First-principles data

HSE06 hybrid DFT predicts that SrSn3O4 in P-62c has a calculated least direct gap of 2.35 eV.